{"formula": "RuTe2", "sg": "Pa-3", "xc": "r2SCAN+rVV10", "energy given off on taking up O2 [eV per molecule]": 3.07, "mass that the first step takes up as O2 [%]": 26.9}
{"formula": "Bi1 S4 Sn1 Tl1", "sg": "Pmma", "xc": "DFT-r2SCAN", "remark": "the crystal is unstable", "energy given off on taking up O2 [eV per molecule]": 4.30}
{"formula": "Rb2TlInSe4", "sg": "I-42m", "xc": "r2SCAN+rVV10", "energy given off on taking up O2 [eV per molecule]": 3.70, "mass that the first step takes up as O2 [%]": 3.0}
{"formula": "S5 Se4", "sg": "C2", "xc": "r2SCAN+rVV10", "remark": "the crystal is unstable", "energy given off on taking up O2 [eV per molecule]": 3.27}
{"formula": "As1 Ba1 Na1", "sg": "P4/nmm", "xc": "r2SCAN+rVV10", "remark": "the crystal is unstable", "energy given off on taking up O2 [eV per molecule]": 7.43}
{"formula": "chalcopyrite ZnSiP2", "sg": "I-42d", "xc": "DFT-r2SCAN", "energy given off on taking up O2 [eV per molecule]": 8.44, "mass that the first step takes up as O2 [%]": 20.6}
{"formula": "K2 Ni1 Te2", "sg": "Immm", "xc": "r2SCAN+rVV10", "remark": "the crystal is unstable", "energy given off on taking up O2 [eV per molecule]": 6.27}
{"formula": "Cu1 In1 S4 Sn1", "sg": "Imma", "xc": "DFT-r2SCAN", "energy given off on taking up O2 [eV per molecule]": 4.01, "mass that the first step takes up as O2 [%]": 5.5}
{"formula": "K2 Te2 Zn1", "sg": "Ibam", "xc": "r2SCAN+rVV10", "energy given off on taking up O2 [eV per molecule]": 4.48, "mass that the first step takes up as O2 [%]": 4.0}
{"formula": "Au1 Cs1 Se3", "sg": "C2/c", "xc": "r2SCAN+rVV10", "remark": "the crystal is unstable", "energy given off on taking up O2 [eV per molecule]": 3.03}
{"formula": "Al1 K2 Na1 P2", "sg": "Ibam", "xc": "r2SCAN+rVV10", "energy given off on taking up O2 [eV per molecule]": 9.35, "mass that the first step takes up as O2 [%]": 16.8}
{"formula": "Ge1 K2 Se3", "sg": "P-1", "xc": "r2SCAN+rVV10", "energy given off on taking up O2 [eV per molecule]": 4.60, "mass that the first step takes up as O2 [%]": 2.3}
{"formula": "Li4OsO5", "sg": "P-1", "xc": "DFT-r2SCAN", "energy given off on taking up O2 [eV per molecule]": 1.56, "energy given off on taking up CO2 [eV per molecule]": 1.36, "mass that the first step takes up as O2 [%]": 2.7, "mass that the first step takes up as CO2 [%]": 7.4}